crystal & case & method & remark & result \\
\hline
Ti-doped polar orthorhombic ZrO2 (Pca2₁) with Ti on 9.38% of cation sites & mechanically free, single Zr29Ti3O64 SQS, monodomain, long axis as 1, polarization as 3, sign of P taken from the fluorite reference & LDA & not checked against measurements & d33 piezoelectric coefficient -4.8 pm/V; d31 piezoelectric coefficient -6.1 pm/V; d32 piezoelectric coefficient -3.3 pm/V; d15 piezoelectric coefficient -6.0 pm/V; d24 piezoelectric coefficient 9.0 pm/V; effective piezoelectric coefficient d33,f of a clamped film along c -7.35 pm/V \\
wurtzite AlN with B on 6.25% of the cation sites & stress-free, one quasi-random Al45B3N48 cell, single domain & HSE06 & the same calculation in r2SCAN+rVV10 missed its lab check & d33 piezoelectric coefficient 4.9 pm/V; d31 piezoelectric coefficient -2.0 pm/V; d15 piezoelectric coefficient -2.2 pm/V; effective piezoelectric coefficient d33,f of a clamped film along c 3.73 pm/V \\
(Ca, Nb)-codoped w-GaN with Ca on 33.3% and Nb on 16.7% of cation sites & zero stress, single Ga24Ca16Nb8N48 SQS, monodomain state & r2SCAN+rVV10 & this method missed its lab check; uncertain, as one strain is very soft; functionals disagree widely & d33 piezoelectric coefficient 24.5 pm/V \\
Gd-doped wurtzite AlN with Gd on 4.17% of cation sites & zero stress, single Al46Gd2N48 SQS, monodomain state & r2SCAN+rVV10 & this method missed its lab check & d33 piezoelectric coefficient 5.8 pm/V; d31 piezoelectric coefficient -2.4 pm/V; d15 piezoelectric coefficient -3.1 pm/V; effective piezoelectric coefficient d33,f of a clamped film along c 4.30 pm/V \\
polar orthorhombic (Pca21) Hf0.5Zr0.5O2 with Al on 12.5% of the cation sites and F on 6.25% of the anion sites & mechanically free, single Hf14Zr14Al4O60F4 SQS, monodomain, long axis as 1, polarization as 3, sign of P taken from the fluorite reference & r²SCAN & not checked against measurements; a more distorted form of the stress-free polar phase is lower; uncertain, as one strain is very soft & d33 piezoelectric coefficient -3.1 pm/V; d31 piezoelectric coefficient -11.8 pm/V; d32 piezoelectric coefficient -0.5 pm/V; d15 piezoelectric coefficient -18.4 pm/V; d24 piezoelectric coefficient 7.1 pm/V \\
Al-doped polar orthorhombic ZrO2 (Pca2₁) with Al on 12.5% of cation sites, compensating vacancies on 3.12% of O sites, and the dopants filling adjacent cation planes normal to b in turn & fully relaxed (zero stress), Zr28Al4O62 supercell, single ferroelectric domain, Voigt axes 1 ∥ long lattice vector and 3 ∥ P counted from fluorite & HSE06 & not checked against measurements; the polar phase is strongly distorted & d33 piezoelectric coefficient -1.0 pm/V; d31 piezoelectric coefficient -0.5 pm/V; d32 piezoelectric coefficient -1.4 pm/V; d15 piezoelectric coefficient -4.4 pm/V; d24 piezoelectric coefficient 17.6 pm/V; effective piezoelectric coefficient d33,f of a clamped film along c -1.52 pm/V \\
wurtzite GaN with Mg on 8.33% of the cation sites and O on 8.33% of the anion sites & stress-free, one quasi-random Ga44Mg4N44O4 cell, single domain & LDA & the same calculation in r2SCAN+rVV10 missed its lab check & d33 piezoelectric coefficient 3.4 pm/V; d31 piezoelectric coefficient -1.8 pm/V; d15 piezoelectric coefficient -3.9 pm/V; effective piezoelectric coefficient d33,f of a clamped film along c 2.45 pm/V \\
Ca-doped wurtzite ZnO with Ca on 16.7% of cation sites & zero stress, single Zn40Ca8O48 SQS, monodomain state & r²SCAN & the same calculation in r2SCAN+rVV10 missed its lab check & d33 piezoelectric coefficient 24.3 pm/V; d31 piezoelectric coefficient -10.7 pm/V; d15 piezoelectric coefficient -12.5 pm/V; effective piezoelectric coefficient d33,f of a clamped film along c 9.94 pm/V \\